Simulation summary

Task: estimate the DFT-r2SCAN result for hexagonal BaAuZn (P63/mmc, #194).
Answer: average partial charge on barium by Bader partitioning 1.26 e, average partial charge on gold by Bader partitioning -1.19 e and average partial charge on zinc by Bader partitioning -0.07 e

Task: estimate the r2SCAN+rVV10 result for monoclinic KNa2In3Cl6 (C2/m, #12).
Answer: energy above the ground-state hull 71 meV per atom, cohesive energy of the solid 3.13 eV/atom and density 3.19 g/cm³

Q: What does DFT-r2SCAN give for trigonal InGeIrO6 (P-31c, #163)?
A: The DOS effective mass md* of the conduction band is 6.1 m_e, the conduction-band effective DOS at 300 K is 3.8e+20 per cm³, the splitting between the lowest CB and the next like-spin CB is 0.10 eV, the effective mass of a hole (m*h) is 1.1 m_e, the mdh* is 5.2 m_e and the effective DOS Nv (T = 300 K) is 3e+20 per cm³.

Q: What does DFT-r2SCAN give for hexagonal Sm3CuSnS7 (P63, #173)?
A: The avg. Bader vol. (Sm) is 17.8 Å3, the avg. Bader vol. (Cu) is 13.6 Å3, the avg. Bader vol. (Sn) is 16.4 Å3 and the avg. Bader vol. (S) is 26.2 Å3.

Task: estimate the DFT-r2SCAN result for monoclinic La2Cu2Au (C2/m, #12).
Answer: avg. Bader vol. (La) 24.5 Å3, avg. Bader vol. (Cu) 21.5 Å3 and avg. Bader vol. (Au) 27.1 Å3

Task: estimate the DFT-r2SCAN result for orthorhombic LaCuGa2 (Cmcm, #63).
Answer: number of 5d electrons per lanthanum atom in filled states 2.4, lanthanum 5d band centre (filled states only, Fermi level at zero) -2.62 eV, number of 4f electrons per lanthanum atom in filled states 0.2, lanthanum 4f band centre (filled states only, Fermi level at zero) -1.77 eV, number of 3d electrons per copper atom in filled states 9.7 and copper 3d band centre (filled states only, Fermi level at zero) -3.26 eV

Task: estimate the DFT-r2SCAN result for hexagonal Ba5Al5Pb (P-6m2, #187).
Answer: resistivity–mean free path product along the worst axis 58.7 ×10⁻¹⁶ Ω m²

Q: What does r2SCAN+U give for monoclinic TlFePuO6 (C2/c, #15)?
A: The average partial charge on thallium by Bader partitioning is 1.70 e, the average partial charge on iron by Bader partitioning is 1.92 e, the average partial charge on plutonium by Bader partitioning is 2.68 e and the average partial charge on oxygen by Bader partitioning is -1.05 e.